r²SCAN run on CuBaTeF (space group P4/nmm) finished: 5p orbital population per Te atom (occupied states) = 5.1, mean energy of the filled tellurium 5p states measured from the valence band edge = -3.06 eV, 2p orbital population per F atom (occupied states) = 5.7, mean energy of the filled fluorine 2p states measured from the valence band edge = -5.91 eV
r²SCAN run on HgAg₄Si₂S₇ (space group Cc) finished: mean net atomic charge of Ag from Bader analysis = 0.45 e, mean net atomic charge of Hg from Bader analysis = 0.63 e, mean net atomic charge of Si from Bader analysis = 2.65 e, mean net atomic charge of S from Bader analysis = -1.11 e
r2SCAN shifted to the HSE06 gap + spin-orbit coupling run on Sr2MgBiP (space group Cmc21) finished: calculated excess of the optical onset over the energy gap = 0.62 eV, energy at which direct absorption first reaches 10 per micrometre = 2.23 eV, direct contribution to the absorption coefficient at 589 nm = 6.4 per μm, ideal solar cell efficiency for a 0.5 μm thick absorber with direct absorption only = 17.0 %
r²SCAN run on Au₂Ag (space group Cmcm) finished: elastic shear modulus = 25.7 GPa, Young's modulus E = 72.6 GPa, Poisson's ratio (μ) = 0.41, ρ = 15.9 g/cm3, B = 136 GPa, Ranganathan–Ostoja-Starzewski anisotropy index = 1.0